{"compound": "MeCHO adsorbed on bare TiN(100)", "system": "not dissociated, surface concentration 0.86E14 cm-2", "method": "r²SCAN+rVV10", "closest bonding distance of adsorbate C to surface Ti [Å]": 2.24, "closest bonding distance of adsorbate O to surface Ti [Å]": 1.83, "largest adsorption-induced change in C-O bond length [Å]": 0.230, "largest Δd(C-C) on adsorption [Å]": 0.019, "largest adsorption-induced change in C-H bond length [Å]": 0.013}